Calculations on Mg₈Bi [I4/mmm] with vdW-DF-C09 yield a density of states within about 0.4 eV of the Fermi level of 0.396 states/eV per atom.
Calculations on V₂Ru₅Ir [Amm2] with r2SCAN+SOC yield a density of states within about 0.4 eV of the Fermi level of 1.089 states/eV per atom.
Calculations on gamma2-Mn5Al8 [R3m] with DFT (r2SCAN) yield a density of states within about 0.4 eV of the Fermi level of 0.479 states/eV per atom, a spin polarisation near the Fermi level of -24.86 % and a largest spin moment on one atom of 3.378 μB.
With DFT (r2SCAN), we obtain for the point defect Au_Ga (q = 0) (4-fold site) in Ca₂MgAu₄Ga₃ [P-4m2] (supercell size: 30 atoms) a density of states within about 0.4 eV of the Fermi level of 0.410 states/eV per atom.
Calculations on the point defect Pt_Cr in CrIr₃ [Pm-3m] (25% Pt-doped) with r2SCAN+rVV10 yield a density of states within about 0.4 eV of the Fermi level of 0.793 states/eV per atom, a spin polarisation near the Fermi level of 16.81 %, a net spin moment of the cell of 3.686 μB and a largest spin moment on one atom of 2.450 μB.
With r2SCAN+SOC, we obtain for Au substituting for Cu in MgCuO2 [Cmme] (1 in 8) a density of states within about 0.4 eV of the Fermi level of 0.250 states/eV per atom.
Calculations on the point defect v_Cr (q = 0) in VWCr₂ [Fm-3m] (supercell size: 32 atoms) with DFT-PBEsol yield a density of states within about 0.4 eV of the Fermi level of 0.716 states/eV per atom.
With GAM, we obtain for V₄Mo₅ [C2/m] a density of states within about 0.4 eV of the Fermi level of 0.766 states/eV per atom.
Calculations on the point defect As_Se (site 1 of 5) in ordered NbWS₁.₅Se₂.₅ [Pm] (1 out of 10) with rVV10 yield a density of states within about 0.4 eV of the Fermi level of 0.510 states/eV per atom.
Calculations on CaZnGe [P31m] with DFT (LDA) yield a density of states within about 0.4 eV of the Fermi level of 0.169 states/eV per atom.
With AM05, we obtain for ordered NpAs₀.₇₅P₀.₂₅ [Im-3m] a density of states within about 0.4 eV of the Fermi level of 2.497 states/eV per atom, a spin polarisation near the Fermi level of 87.41 % and a largest spin moment on one atom of 3.700 μB.
With HISS, we obtain for the point defect Hf_Ti (next to 3 C) in Ti₅Al₂C₂N [R-3m] (1 out of 20) a density of states within about 0.4 eV of the Fermi level of 0.280 states/eV per atom.